DFT-r2SCAN run on La5InSe4 (110) [No. 87], 13.7 Å slab finished: density of states within about 0.2 eV of the Fermi level = 0.448 states/eV per atom
HSEsol run on LaAu4AgGa2 (11-20) [No. 166], 8.9 Å slab finished: calculated band gap = 0.00 eV